{"compound": "Ru", "space_group": "P63/mmc", "system": "solute W on the (0001) surface, unreconstructed, with the B step (close-packed, with a triangular microfacet), on the vicinal (01-19) surface with terraces 10.5 Å wide on average, between A and B steps in turn, one W per 8.1 Å of step, with W as an adatom on the terrace, in an hcp hollow", "method": "RPBE on rescaled PBEsol geometries", "magnetic moment of W [μB]": 0.0}